First-principles data

Within RPBE, Tl2SiTeO6 (P-31c) (compare: mixture) is found to have a volume in RPBE of 23.07 Å³ per atom and a formation energy in RPBE of -1.320 eV per atom.
Within HSE06+D3, Fe(OH)Cl₂·H₂O (P1) is found to have a magnetic moment of 0.00 μB/atom.
Within r2SCAN+rVV10, Ni2Te3O8 (C2/c) is found to have a calculated band gap of 2.47 eV.
Al₅CrO₆(OH)₆ (Cm) was studied in r2SCAN+U, where its shear modulus equals 73 GPa and its Young's modulus equals 180 GPa.
Within r2SCAN, Sr₂MnP₂ (Ibam) is found to have a magnetic moment of 0.00 μB/atom.
Within r2SCAN, SmMg16Al12 (I-43m) is found to have a volume of 19.8 Å³/atom.
Within r2SCAN, CsGdAlCl₇ (R-3) is found to have a volume of 36.2 Å³/atom.
Within PBE, TiNb₃ (Fm-3m) is found to have a density of 7.60 g/cm³, an energy above competing phases of 38 meV/atom, a cohesive energy of 6.52 eV/atom and a states at Fermi level of 2.01 per eV per atom.